Relaxed structures from a DFT study of interstitial O near the interface of SiO2 on Si(111)

They can include metastable forms and reference structures, such as a clean host or a free molecule. Learned potentials proposed many of the starting structures, and made any amorphous part.

A periodic cell (H6O86Si182, charge -2), relaxed in HSE06:
274
Lattice="11.5491 0 0 0 13.3358 0 -0.2515 0.7446 30.4363" pbc="T T T"
Si 9.58 3.67 0.545
Si 7.598 0.239 0.722
Si 11.433 0.304 0.694
Si 0.03 6.928 0.73
Si 3.766 6.972 0.729
Si 1.847 10.299 0.742
Si 9.58 10.275 0.682
Si 5.584 10.359 0.676
Si 3.769 0.414 0.804
Si 1.956 3.476 0.762
Si 5.681 3.62 0.831
Si 7.634 6.882 0.828
Si 7.575 9.192 1.346
Si 7.67 2.51 1.399
Si 11.461 2.526 1.457
Si 1.904 5.749 1.473
Si 9.617 5.835 1.498
Si 3.747 9.179 1.542
Si 11.487 9.158 1.502
Si 1.839 12.542 1.453
Si 5.656 12.539 1.529
Si 9.54 12.489 1.49
Si 5.671 5.845 1.563
Si 3.825 2.525 1.766
Si 7.609 9.17 3.748
Si 7.654 2.494 3.787
Si 11.47 2.503 3.828
Si 1.875 5.789 3.839
Si 9.588 5.816 3.847
Si 11.475 9.151 3.848
Si 1.841 12.509 3.823
Si 9.548 12.488 3.841
Si 5.689 5.837 3.898
Si 3.77 9.165 3.88
Si 5.679 12.503 3.874
Si 3.793 2.499 4.051
Si 9.553 1.378 4.62
Si 7.64 4.713 4.605
Si 11.493 4.707 4.648
Si 1.846 8.023 4.619
Si 5.71 8.068 4.635
Si 9.528 8.054 4.598
Si 7.615 11.371 4.606
Si 11.473 11.38 4.621
Si 1.823 1.373 4.668
Si 5.747 1.377 4.673
Si 3.781 4.734 4.721
Si 3.75 11.392 4.652
Si 1.831 1.359 7.02
Si 5.729 1.361 7.015
Si 9.55 1.369 6.978
Si 3.78 4.716 7.046
Si 7.637 4.71 6.961
Si 11.486 4.705 6.994
Si 1.85 8.026 6.969
Si 9.539 8.041 6.967
Si 5.71 8.052 6.988
Si 3.762 11.377 7.006
Si 7.626 11.359 6.966
Si 11.47 11.37 6.974
Si 7.64 0.235 7.776
Si 11.453 0.243 7.793
Si 3.777 0.264 7.792
Si 1.848 3.589 7.789
Si 5.723 3.593 7.763
Si 9.551 3.595 7.754
Si 3.779 6.942 7.78
Si 7.622 6.927 7.776
Si 11.471 6.932 7.762
Si 1.832 10.245 7.761
Si 5.698 10.269 7.777
Si 9.548 10.258 7.77
Si 1.85 3.583 10.132
Si 5.729 3.582 10.103
Si 9.551 3.592 10.101
Si -0.064 6.925 10.119
Si 3.779 6.921 10.122
Si 7.62 6.921 10.139
Si 1.825 10.228 10.112
Si 5.702 10.255 10.131
Si 9.552 10.251 10.133
Si 7.631 13.56 10.123
Si 11.448 13.567 10.146
Si 3.775 0.253 10.156
Si 7.644 2.448 10.879
Si -0.091 2.469 10.884
Si 3.797 2.502 10.892
Si 1.859 5.803 10.913
Si 5.688 5.79 10.91
Si 9.561 5.818 10.889
Si 3.763 9.142 10.885
Si 7.63 9.149 10.923
Si 1.833 12.444 10.889
Si 5.703 12.467 10.936
Si 11.455 9.128 10.956
Si 9.526 12.458 10.969
Si 7.659 2.435 13.221
Si -0.085 2.463 13.222
Si 3.812 2.526 13.235
Si 9.577 5.818 13.234
Si 3.758 9.124 13.22
Si 1.823 12.417 13.232
Si 1.874 5.795 13.271
Si 5.679 5.77 13.263
Si -0.106 9.107 13.332
Si 7.632 9.142 13.281
Si 5.699 12.457 13.297
Si 9.499 12.452 13.341
Si 1.883 1.347 13.833
Si 7.658 4.668 13.914
Si 5.691 8.012 13.949
Si 5.71 1.374 14.007
Si -0.061 4.679 14.014
Si 3.758 11.328 14.026
Si 9.568 1.358 14.101
Si 1.859 8.009 14.059
Si 11.426 11.343 14.09
Si 3.761 4.707 14.194
Si 9.501 7.994 14.152
Si 7.579 11.326 14.195
Si 1.926 1.314 16.115
Si 7.682 4.619 16.219
Si 5.708 1.377 16.343
Si 5.667 7.988 16.256
Si -0.032 4.684 16.357
Si 1.887 7.987 16.405
Si 3.732 11.291 16.367
Si 9.597 1.368 16.485
Si 11.368 11.316 16.452
Si 3.76 4.737 16.635
Si 9.456 7.917 16.551
Si 7.512 11.283 16.608
Si 3.795 13.536 17
Si 0.063 13.586 17.045
Si 1.811 3.428 17.129
Si 5.781 3.607 17.123
Si 7.424 6.74 17.142
Si 1.765 10.217 17.111
Si 7.6 13.597 17.144
Si 9.601 3.637 17.207
Si -0.049 6.896 17.155
Si 5.526 10.077 17.295
Si 9.459 10.146 17.34
Si 3.852 7.053 17.404
H 3.748 13.589 18.477
O 0.537 13.784 18.617
O 1.493 2.982 18.701
O 6.146 3.808 18.715
O 6.915 6.355 18.664
O 1.684 10.22 18.732
O 7.433 0.516 18.755
O 9.712 3.853 18.841
O 5.193 9.763 18.834
O 4.13 7.438 18.924
O 9.505 9.994 18.971
Si 1.193 1.618 19.526
Si 0.121 6.787 19.494
Si 6.529 5.104 19.642
H 1.161 5.814 19.893
O 10.203 6.22 19.985
O 0.486 8.261 20.081
O 7.974 11.713 20.122
Si 8.028 13.306 20.144
O 2.561 1.1 20.206
Si 9.492 4.768 20.178
Si 4.665 8.82 20.168
Si 1.612 9.454 20.158
O 9.547 13.82 20.293
O 7.908 4.82 20.439
Si 8.811 10.355 20.414
O 3.043 8.925 20.556
O 0.151 1.865 20.724
O 5.276 5.142 20.666
O 5.738 7.845 20.975
O 7.87 9.21 20.96
O 1.073 10.588 21.178
O 7.223 0.615 21.349
O 5.167 10.016 21.299
Si 10.632 0.863 21.414
O 4.757 1.403 21.534
O 10.151 4.115 21.483
O 10.006 10.655 21.457
Si 3.164 1.465 21.652
Si 6.474 9.195 21.908
O 11.356 12.85 21.909
Si -0.15 11.231 21.983
O 2.663 2.95 22.083
Si 5.179 5.436 22.25
Si 6.024 0.856 22.364
O 10.005 1.749 22.627
O 1.383 6.855 22.629
O 6.656 5.858 22.718
Si 10.406 3.317 22.849
O 3.939 6.374 22.75
O 2.626 13.767 22.784
O 6.941 10.595 22.863
H 0.658 7.344 23.016
O 5.033 4.043 23.108
O 5.62 12.874 23.151
O 0.389 3.372 23.275
O 6.809 8.307 23.349
O 6.525 1.941 23.442
Si 1.965 3.366 23.489
O 0.055 10.831 23.53
Si 2.563 6.323 23.602
Si 6.928 6.854 23.941
Si 6.235 11.562 23.864
O 9.639 4.018 24.071
O 2.38 4.792 24.05
Si 5.943 3.244 24.163
Si 2.314 0.687 24.354
O 2.385 2.276 24.609
O 8.342 6.322 24.618
O 0.805 13.59 24.684
O 7.197 3.988 24.845
O 4.97 11.04 24.77
Si 0.811 10.572 24.912
O 2.395 10.857 24.883
H 9.92 13.045 24.878
Si 8.592 4.763 25.024
O 2.428 7.106 25.034
O 7.357 12.047 24.96
O 5.752 6.536 25.064
O 0.661 9.012 25.266
O 3.388 13.228 25.258
O 4.996 2.851 25.42
Si 3.665 11.645 25.48
Si 11.173 13.02 25.624
O 0.113 11.518 26.028
Si 1.536 7.937 26.081
Si 7.594 12.11 26.526
O 9.093 4.652 26.578
Si 5.741 6.251 26.641
O 8.987 11.371 26.932
Si 5.076 3.264 26.965
O 0.4 7.167 26.977
O 7.65 13.654 26.98
O 11 13.911 26.959
O 5.803 4.703 27.104
O 3.831 11.464 27.096
O 7.047 7.025 27.159
O 2.529 8.614 27.173
O 4.403 6.806 27.335
O 6.438 11.38 27.371
O 3.618 3.354 27.639
O 5.867 2.124 27.786
O 10.895 3.116 27.753
O 10.662 9.412 27.798
O 1.555 1.792 27.946
Si 9.428 3.777 27.891
Si -0.042 1.645 28.03
O 8.394 2.568 28.015
O 9.499 7.089 28.034
Si 3.819 8.13 28.011
O 4.958 9.268 27.991
Si 5.053 10.881 27.976
Si 7.284 1.431 28.065
Si 10.935 7.823 28.055
Si 9.334 10.302 28.08
O 8.095 9.262 28.205
Si 8 7.652 28.251
Si 2.671 2.654 28.718
O 9.36 4.548 29.331
O 7.268 0.769 29.535
O 11.077 1.1 29.493
O -0.005 7.642 29.538
O 3.416 7.79 29.533
O 9.48 11.093 29.483
O 5.001 11.356 29.521
O 3.487 1.595 29.647
O 1.963 3.826 29.609
O 7.351 7.26 29.667
H 1.613 11.001 29.688
H 5.266 4.368 29.79

A periodic cell (H6O86Si182, charge +1, net moment 1 μB), relaxed in HSE06:
274
Lattice="11.5491 0 0 0 13.3358 0 -0.2515 0.7446 30.4363" pbc="T T T"
Si 9.537 3.617 0.547
Si 7.602 0.205 0.65
Si 11.438 0.282 0.698
Si 0.017 6.898 0.724
Si 3.739 6.932 0.726
Si 1.846 10.279 0.731
Si 5.593 10.332 0.697
Si 9.583 10.262 0.672
Si 3.77 0.392 0.795
Si 1.944 3.449 0.757
Si 5.669 3.599 0.831
Si 7.609 6.852 0.847
Si 7.646 2.465 1.401
Si 7.588 9.17 1.353
Si 11.451 2.507 1.453
Si 1.889 5.72 1.488
Si 9.607 5.801 1.481
Si 11.49 9.136 1.492
Si 3.746 9.151 1.527
Si 1.846 12.521 1.454
Si 5.671 12.525 1.513
Si 9.54 12.476 1.477
Si 5.652 5.822 1.578
Si 3.82 2.504 1.766
Si 7.615 9.161 3.75
Si 7.645 2.474 3.785
Si 11.465 2.494 3.823
Si 1.867 5.777 3.847
Si 9.584 5.803 3.833
Si 11.473 9.142 3.839
Si 1.844 12.499 3.82
Si 9.544 12.483 3.829
Si 5.681 5.827 3.906
Si 3.77 9.151 3.867
Si 5.688 12.499 3.861
Si 3.787 2.489 4.05
Si 9.554 1.371 4.618
Si 7.642 4.702 4.596
Si 1.849 8.017 4.617
Si 9.534 8.043 4.596
Si 5.714 8.064 4.633
Si 3.761 11.384 4.638
Si 7.622 11.366 4.607
Si 11.475 11.374 4.613
Si 1.822 1.365 4.669
Si 5.746 1.369 4.677
Si 3.78 4.727 4.725
Si 11.489 4.698 4.65
Si 1.832 1.361 7.02
Si 5.73 1.364 7.016
Si 9.553 1.371 6.975
Si 3.787 4.72 7.045
Si 7.644 4.712 6.952
Si 11.489 4.706 6.994
Si 1.855 8.029 6.966
Si 9.546 8.043 6.966
Si 5.717 8.058 6.985
Si 3.77 11.379 6.994
Si 7.631 11.365 6.966
Si 11.471 11.373 6.968
Si 7.647 0.243 7.779
Si 11.457 0.247 7.796
Si 3.784 0.267 7.789
Si 1.86 3.595 7.784
Si 5.735 3.601 7.759
Si 9.557 3.599 7.753
Si 3.79 6.95 7.776
Si 7.631 6.931 7.774
Si 11.48 6.937 7.761
Si 1.841 10.252 7.753
Si 5.707 10.277 7.777
Si 9.555 10.263 7.773
Si 1.873 3.601 10.122
Si 5.748 3.6 10.096
Si 9.561 3.605 10.098
Si -0.053 6.937 10.116
Si 3.795 6.938 10.117
Si 7.632 6.936 10.137
Si 1.834 10.243 10.103
Si 5.71 10.274 10.13
Si 9.557 10.269 10.138
Si 7.638 13.58 10.127
Si 3.784 0.266 10.152
Si 11.452 13.582 10.151
Si -0.064 2.495 10.866
Si 3.824 2.52 10.882
Si 7.66 2.47 10.891
Si 1.88 5.824 10.908
Si 5.705 5.807 10.911
Si 9.575 5.831 10.886
Si -0.081 9.144 10.948
Si 3.775 9.162 10.88
Si 7.638 9.166 10.926
Si 1.844 12.46 10.885
Si 5.715 12.489 10.941
Si 9.529 12.479 10.983
Si -0.04 2.509 13.195
Si 3.854 2.545 13.223
Si 7.685 2.467 13.236
Si 9.595 5.837 13.229
Si 3.766 9.157 13.216
Si 1.831 12.441 13.225
Si 1.9 5.823 13.264
Si 5.698 5.792 13.267
Si -0.096 9.132 13.321
Si 7.641 9.17 13.286
Si 5.708 12.483 13.303
Si 9.501 12.492 13.359
Si 1.921 1.376 13.806
Si 7.681 4.702 13.939
Si 5.696 8.039 13.949
Si 5.747 1.396 14.034
Si -0.028 4.72 14.012
Si 3.769 11.361 14.027
Si 9.628 1.419 14.086
Si 1.876 8.04 14.054
Si 9.517 8.016 14.134
Si -0.116 11.37 14.075
Si 3.785 4.726 14.191
Si 7.579 11.351 14.215
Si 2.016 1.356 16.077
Si 7.721 4.654 16.25
Si 5.649 7.965 16.26
Si 5.685 1.434 16.374
Si 9.895 1.546 16.448
Si 0.046 4.776 16.354
Si 1.886 8.062 16.404
Si 3.722 11.344 16.369
Si 11.34 11.371 16.426
Si 9.469 7.951 16.523
Si 3.779 4.716 16.638
Si 7.431 11.216 16.63
Si 0.221 13.618 17.007
Si 3.814 13.586 17.032
Si 1.834 3.436 17.149
Si 1.747 10.299 17.095
O 8.783 0.611 17.173
Si 5.827 3.651 17.174
Si 9.697 3.77 17.227
Si 7.447 6.782 17.166
Si -0.025 6.974 17.178
Si 3.82 7.018 17.33
Si 5.48 10.057 17.27
Si 9.444 10.164 17.331
Si 7.273 13.436 17.38
H 3.736 13.643 18.508
O 0.632 13.738 18.602
O 1.519 2.966 18.709
O 6.918 6.459 18.715
O 1.66 10.328 18.722
O 6.172 3.87 18.774
O 9.771 3.978 18.863
O 4.099 7.412 18.929
O 5.205 9.801 18.889
O 9.5 9.905 18.964
O 6.994 13.631 18.977
Si 1.195 1.601 19.532
Si 0.164 6.871 19.515
Si 6.581 5.168 19.668
H 1.203 5.889 19.893
Si 4.502 8.697 19.876
O 10.247 6.332 20.04
O 0.579 8.338 20.113
Si 9.549 4.866 20.212
Si 1.603 9.603 20.156
O 7.996 11.61 20.186
Si 7.896 13.208 20.243
O 9.373 0.526 20.255
O 2.53 1.098 20.28
Si 8.891 10.297 20.413
O 7.956 4.913 20.472
O 3.115 9.191 20.535
O 0.054 1.855 20.634
O 5.322 5.354 20.677
O 7.949 9.173 21.076
O 5.492 8.468 21.155
O 1.114 10.714 21.208
Si 10.509 0.898 21.344
O 10.203 4.209 21.512
O 10.072 10.563 21.454
O 4.758 1.342 21.581
O 7.197 13.682 21.584
Si 3.159 1.444 21.715
O 11.21 12.879 21.868
Si -0.158 11.283 22.008
O 2.716 2.942 22.148
Si 6.674 9.128 22.073
Si 5.178 5.482 22.286
Si 5.979 0.816 22.486
O 9.922 1.807 22.555
O 1.369 6.818 22.576
O 6.272 10.597 22.626
O 6.617 6.079 22.688
Si 10.415 3.334 22.841
O 3.913 6.393 22.759
O 2.607 13.753 22.847
H 0.592 7.233 22.95
O 5.122 4.072 23.071
O 0.399 3.307 23.251
O 5.475 12.925 23.374
O 6.538 1.946 23.473
Si 1.963 3.348 23.53
O 7.061 8.384 23.477
O 0.014 10.876 23.545
Si 2.518 6.316 23.601
Si 5.995 11.515 23.922
Si 7.001 6.868 24.026
O 9.679 4.017 24.091
O 2.372 4.787 24.063
Si 5.968 3.262 24.177
Si 2.251 0.678 24.413
O 8.403 6.31 24.639
O 2.351 2.266 24.666
O 0.73 13.583 24.678
O 7.218 4.034 24.813
O 4.795 10.976 24.853
O 7.299 11.724 24.875
H 9.833 13.103 24.898
O 2.344 7.128 25.002
Si 0.694 10.572 24.963
O 2.275 10.847 24.977
Si 8.637 4.744 25.054
O 5.778 6.583 25.069
O 0.549 9.005 25.276
O 4.986 2.904 25.403
O 3.285 13.21 25.354
Si 3.522 11.63 25.605
Si 11.091 13.05 25.639
O -0.022 11.531 26.046
Si 1.445 7.926 26.078
Si 7.511 11.967 26.462
O 9.099 4.63 26.601
Si 5.721 6.271 26.659
O 7.493 13.535 26.846
O 8.915 11.297 26.914
Si 5.086 3.277 26.966
O 0.323 7.127 26.956
O 10.965 13.948 26.965
O 5.813 4.72 27.087
O 7.013 7.068 27.166
O 2.447 8.578 27.174
O 3.734 11.445 27.202
O 4.346 6.795 27.286
O 6.343 11.253 27.288
O 3.637 3.348 27.647
O 5.91 2.133 27.739
O 8.48 2.402 27.808
O 10.931 3.138 27.803
O 10.616 9.371 27.797
O 1.571 1.777 27.927
Si 9.42 3.696 27.882
Si 7.292 1.348 27.959
Si -0.026 1.651 28.044
Si 3.732 8.081 28.018
O 4.859 9.226 28.043
Si 4.992 10.83 28.015
O 9.451 7.051 28.087
Si 10.89 7.784 28.068
Si 9.303 10.275 28.099
Si 7.96 7.636 28.301
O 8.065 9.245 28.291
Si 2.68 2.638 28.716
O 9.225 4.417 29.329
O 7.309 0.737 29.455
O 11.104 1.082 29.498
O -0.011 7.61 29.533
O 3.345 7.69 29.529
O 9.482 11.106 29.471
O 5.052 11.346 29.536
O 3.497 1.577 29.641
O 1.965 3.803 29.607
O 7.28 7.212 29.688
H 1.611 10.99 29.676
H 5.255 4.357 29.789

A periodic cell (H6O85Si182), relaxed in r2SCAN:
273
Lattice="11.5491 0 0 0 13.3358 0 -0.2515 0.7446 30.4363" pbc="T T T"
Si 9.546 3.62 0.548
Si 7.622 0.18 0.649
Si 11.433 0.273 0.72
Si 1.965 3.43 0.715
Si 0.039 6.89 0.712
Si 3.761 6.937 0.74
Si 9.579 10.243 0.652
Si 1.86 10.268 0.718
Si 5.617 10.32 0.677
Si 3.782 0.369 0.777
Si 5.682 3.588 0.803
Si 7.629 6.851 0.847
Si 7.655 2.449 1.38
Si 11.464 2.505 1.437
Si 7.594 9.158 1.361
Si 1.851 12.509 1.444
Si 1.905 5.702 1.464
Si 9.621 5.798 1.48
Si 11.494 9.127 1.468
Si 3.761 9.152 1.526
Si 9.544 12.448 1.488
Si 5.678 12.507 1.5
Si 5.669 5.808 1.568
Si 3.828 2.486 1.736
Si 7.659 2.46 3.777
Si 11.485 2.486 3.819
Si 1.885 5.76 3.836
Si 9.603 5.792 3.839
Si 7.629 9.148 3.762
Si 11.487 9.13 3.827
Si 1.858 12.486 3.82
Si 9.557 12.462 3.841
Si 5.7 5.81 3.903
Si 3.788 9.146 3.871
Si 5.702 12.484 3.858
Si 3.805 2.475 4.03
Si 9.567 1.358 4.611
Si 7.657 4.685 4.596
Si 1.861 8.002 4.605
Si 5.724 8.046 4.636
Si 9.549 8.03 4.598
Si 3.773 11.374 4.645
Si 7.629 11.351 4.616
Si 11.488 11.357 4.616
Si 1.838 1.353 4.662
Si 5.756 1.355 4.67
Si 3.793 4.708 4.718
Si 11.505 4.684 4.656
Si 1.853 1.348 7.023
Si 5.747 1.351 7.017
Si 9.571 1.358 6.978
Si -0.038 4.687 7.01
Si 3.806 4.703 7.046
Si 7.663 4.695 6.961
Si 1.872 8.013 6.965
Si 5.733 8.043 6.995
Si 9.565 8.028 6.975
Si 3.788 11.366 7.007
Si 7.646 11.351 6.981
Si 11.49 11.356 6.978
Si 7.66 0.231 7.785
Si 11.473 0.232 7.798
Si 3.8 0.254 7.799
Si 1.883 3.576 7.802
Si 5.749 3.584 7.768
Si 9.572 3.581 7.77
Si -0.052 6.918 7.77
Si 3.803 6.931 7.782
Si 7.646 6.914 7.781
Si 1.856 10.233 7.761
Si 9.569 10.247 7.782
Si 5.72 10.26 7.792
Si 5.767 3.583 10.114
Si 9.579 3.586 10.125
Si -0.033 6.917 10.133
Si 3.813 6.921 10.131
Si 1.854 10.225 10.118
Si 7.656 13.568 10.141
Si 3.807 0.252 10.169
Si 1.907 3.579 10.152
Si 7.651 6.92 10.153
Si 5.73 10.26 10.154
Si 9.575 10.252 10.154
Si -0.076 13.567 10.16
Si -0.042 2.477 10.883
Si 3.857 2.495 10.93
Si 7.668 2.451 10.92
Si 1.898 5.804 10.928
Si 5.72 5.79 10.928
Si 9.589 5.815 10.908
Si 3.791 9.142 10.899
Si 7.654 9.147 10.949
Si 1.862 12.443 10.894
Si -0.067 9.122 10.962
Si 5.733 12.476 10.962
Si 9.544 12.463 10.992
Si -0.01 2.491 13.217
Si 3.786 9.138 13.242
Si 1.854 12.425 13.239
Si 7.695 2.446 13.277
Si 3.905 2.509 13.29
Si 1.922 5.802 13.292
Si 5.716 5.777 13.292
Si 9.608 5.822 13.26
Si -0.079 9.11 13.341
Si 7.659 9.152 13.318
Si 5.732 12.471 13.335
Si 9.521 12.477 13.373
Si 1.948 1.355 13.832
Si -0.015 4.702 14.031
Si 7.692 4.683 13.971
Si 5.71 8.02 13.983
Si 3.788 11.344 14.043
Si 9.644 1.405 14.092
Si 1.89 8.021 14.076
Si -0.101 11.35 14.077
Si 5.791 1.353 14.157
Si 3.805 4.702 14.222
Si 9.529 8.001 14.174
Si 7.595 11.338 14.238
Si 2.052 1.336 16.106
Si 7.726 4.635 16.288
Si 5.662 7.949 16.301
Si 9.928 1.549 16.447
Si 0.062 4.761 16.376
Si 1.903 8.047 16.431
Si 3.735 11.323 16.388
Si 11.351 11.353 16.428
Si 5.755 1.346 16.551
Si 9.478 7.939 16.58
Si 3.804 4.686 16.678
Si 7.44 11.207 16.661
Si 0.234 13.599 16.995
Si 1.755 10.288 17.105
Si 3.819 13.549 17.099
O 8.842 0.626 17.217
Si 1.845 3.418 17.165
Si 5.846 3.601 17.227
Si 9.708 3.763 17.246
Si 7.446 6.757 17.218
Si -0.009 6.954 17.198
Si 5.483 10.041 17.303
Si 3.825 6.991 17.361
Si 9.448 10.168 17.36
Si 7.383 13.365 17.597
H 3.67 13.568 18.574
O 0.595 13.708 18.607
O 1.512 2.946 18.728
O 1.674 10.351 18.737
O 6.202 3.822 18.831
O 6.896 6.432 18.771
O 9.757 3.967 18.893
O 5.181 9.791 18.927
O 4.075 7.39 18.971
O 9.493 10.019 19.014
Si 1.124 1.588 19.533
Si 0.138 6.88 19.532
Si 6.572 5.134 19.721
Si 4.468 8.685 19.906
Si 7.848 13.192 19.915
H 1.167 5.915 19.986
O 10.205 6.351 20.038
O 0.523 8.371 20.095
O 9.376 13.71 20.146
Si 9.541 4.871 20.234
Si 1.57 9.617 20.163
O 2.404 1.049 20.347
O 7.811 11.61 20.272
Si 8.819 10.356 20.448
O 7.949 4.896 20.537
O -0.066 1.887 20.575
O 3.077 9.188 20.566
O 5.287 5.287 20.713
O 6.975 0.674 20.982
O 7.938 9.154 21.07
O 5.463 8.437 21.181
O 1.044 10.729 21.202
Si 10.421 0.882 21.269
O 4.644 1.507 21.547
O 10.244 4.248 21.533
O 9.977 10.67 21.513
Si 3.057 1.512 21.735
O 11.208 12.943 21.884
Si 11.348 11.338 22.018
O 2.571 3.019 22.096
Si 6.662 9.106 22.072
Si 5.999 0.965 22.207
Si 5.109 5.452 22.317
O 9.717 1.8 22.417
O 1.403 7.221 22.586
O 6.276 10.578 22.615
O 6.557 6.037 22.712
O 3.847 6.384 22.747
Si 10.315 3.27 22.809
O 2.61 13.844 22.931
H 0.669 7.681 23.001
O 5.699 13.008 23.093
O 6.628 2.063 23.207
O 4.992 4.082 23.177
O 0.271 3.041 23.282
Si 1.812 3.396 23.483
O 7.054 8.358 23.471
Si 2.435 6.436 23.557
O 0.018 10.937 23.557
Si 6.064 11.628 23.815
O 1.993 4.924 23.868
Si 6.966 6.849 24.032
Si 5.975 3.21 24.125
O 9.616 3.972 24.07
Si 2.263 0.827 24.492
O 8.373 6.291 24.634
O 2.365 2.433 24.669
O 7.176 4.021 24.809
O 4.824 11.227 24.758
O 7.35 11.804 24.802
O 0.75 13.713 24.783
O 2.316 10.99 24.938
H 9.872 13.101 24.852
Si 8.602 4.723 25.048
O 2.389 7.128 25.032
Si 0.746 10.646 24.957
O 5.74 6.602 25.082
O 0.644 9.069 25.256
O 5.092 2.654 25.361
O 3.308 13.368 25.436
Si 3.557 11.772 25.59
Si 11.09 13.089 25.659
Si 1.488 7.962 26.082
O 0.021 11.58 26.06
Si 7.548 11.996 26.403
O 9.087 4.62 26.589
Si 5.69 6.206 26.656
O 7.53 13.558 26.816
Si 5.069 3.145 26.906
O 0.343 7.163 26.927
O 8.942 11.303 26.858
O 5.714 4.63 26.985
O 10.849 13.954 26.992
O 7.03 6.904 27.188
O 2.485 8.609 27.183
O 6.375 11.265 27.211
O 3.782 11.469 27.167
O 4.348 6.765 27.329
O 3.59 3.202 27.528
O 5.898 2.082 27.785
O 8.458 2.424 27.839
O 10.921 3.145 27.821
O 10.621 9.379 27.776
O 1.518 1.702 27.931
Si 9.409 3.712 27.892
Si 7.306 1.328 27.974
Si 3.77 8.093 28.022
O 4.918 9.223 27.975
Si 9.282 10.261 28.047
Si 5.041 10.833 27.971
Si -0.083 1.637 28.067
O 9.476 7.04 28.064
Si 10.906 7.793 28.054
O 8.046 9.208 28.145
Si 7.969 7.597 28.266
Si 2.663 2.566 28.676
O 9.219 4.46 29.323
O 9.412 11.072 29.437
O 7.348 14.009 29.449
O 11.042 1.071 29.517
O 0.015 7.611 29.512
O 3.379 7.745 29.537
O 5.109 11.327 29.5
O 3.499 1.523 29.605
O 1.991 3.768 29.557
O 7.303 7.244 29.678
H 1.638 10.976 29.661
H 5.265 4.351 29.757
